DFT results

According to rev-vdW-DF2, the band of the antisymmetric deformation of CH3 bonded to C (2 modes per cell) at the reacting site after the step Si-H* + Si(nPr)Cl3 → Si-Si(nPr)Cl2* + HCl on H-passivated Si(100)-2×1 surface made up of H–Si–Si–H dimers (1.2 nm² supercell) (remark: the product may have lower forms) has an intensity-weighted centroid of the harmonic frequencies of 1442 cm-1. At the r2SCAN+rVV10 level, the band of the twist of CH2 bonded to C and N (2 modes per cell) at the reacting site after the step O-H* + O-Hf(NEtMe)3* → (O)2Hf(NEtMe)2* + HNEtMe (earlier: Hf(NEtMe)4 binds at O-H and loses NEtMe as HNEtMe) on amorphous SiO2 with 4.1 OH/nm² (1.5 nm² supercell) (remark: such values missed their lab check in r2SCAN+rVV10; one small patch, and a learned potential made the glass; the product may have lower forms) shows an intensity-weighted centroid of the harmonic frequencies of 1335 cm-1.